Calculated properties

MgCdZn2O4 (P3m1), neutral Mg vacancy, 32-atom cell | revPBE (remark: doubtful: the moment doesn't fit the electron count, so bands are partly filled on this k-mesh) | net spin moment of the cell 1.823 μB | largest spin moment on one atom 0.356 μB
ZrCuSi2 (100) (P4/nmm, #129), 5.5 Å film | GGA-PBEsol | density of states within about 0.2 eV of the Fermi level 0.562 states/eV per atom
Pb4S2SeTe (R3m, #160) | PET-OMAD-S (machine-learned potential) | bulk modulus 49 GPa
AgFeAs (P4/nmm, #129) | GGA-PBEsol (remark: doubtful: it includes the strain energy of another functional's geometry) | energy of formation -0.03 eV/atom
GaAlP2 (P3m1, #156) | SCAN (remark: doubtful: it includes the strain energy of another functional's geometry) | energy of formation -0.59 eV/atom
TiGeSi (001) (C2/c, #15), 6.5 Å film | GGA-PBEsol | density of states within about 0.2 eV of the Fermi level 0.971 states/eV per atom
ReSTe (R3m), sheet, 2 layers | r2SCAN+rVV10+SOC | cleavage energy 0.45 J/m2
palladium ditelluride (001) (Pa-3, #205), 13.5 Å film | GGA-PBEsol (remark: doubtful: it includes the strain energy of another functional's geometry) | surface energy 0.46 J/m2